crystal  symmetry  method  remark  alloy formation enthalpy from the R3 parent compounds KLiTa2O6 and KLiNb2O6 [meV per atom]
KLiTaNbO6  R3  MACE-MPA-0+D3(BJ) (machine-learned potential)  doubtful: the cell and its end members may not have kept one structure  1.063